Compound; Space group; System; Method; Remark; Result
SnPbCdSe2Te; Imm2; -; HSE12s; doubtful: the cell and its end members may not have kept one structure; alloy formation enthalpy from the Immm parent compounds Pb2SnSe2Te and Cd2SnSe2Te 5.223 meV per atom
TaW3; Pmm2; -; GAM; -; ΔHf 0.12 eV atom⁻¹
GaSn2CuO4; C2/m; +3% [001] uniaxial strain; DFT-PBEsol; without LO-TO splitting; highest phonon wavenumber at q = 0 (without LO–TO splitting) 629 cm⁻¹
TiHfSe2Te2; P2/m; -2% [010] uniaxial strain; rVV10; -; "cell length a 6.598 Å; lattice parameter b 3.698 Å; c lattice constant 6.625 Å; D_calc 6.574 g/cm^3; average nearest-neighbor distance 2.698 Å; shortest Hf nearest-neighbour distance 2.681 Å"
CdHgSSe; P63mc; -; N12-SX; -; calculated energy gap 0.77 eV
Li2CuVS3Se; Cm; -; AM05; -; ΔHf -0.87 eV atom⁻¹
PdBaSb; P-6m2; -; DFT-HSE06; -; ΔHf -1.09 eV atom⁻¹
Al3GaPAs3; Cm; -; DFT-r2SCAN; -; "D_calc 3.794 g/cm^3; average nearest-neighbor distance 2.415 Å; cell length a 13.19 Å; lattice parameter b 3.978 Å; c lattice constant 6.887 Å; β (conventional cell) 100.1 °"
PtCo2; Cmcm; -; r²SCAN+rVV10; -; calculated energy gap 0.00 eV
GaCaH5; P21; (001) plane strained biaxially by +2%; SevenNet-l3i5 (machine-learned potential); -; lowest ω_opt(Γ) (< 0 if imaginary) 59.07 cm⁻¹
CdLi2SiSeS2Te; P1; -; PET-MAD-S 1.6 (machine-learned potential); -; "polycrystalline transverse sound velocity 2.168 km s⁻¹; Debye temperature (elastic) 251.8 K"
Zn4TeS3; Pm; -; optB86b-vdW; doubtful: it includes the strain energy of another functional's geometry; ΔHf -0.68 eV atom⁻¹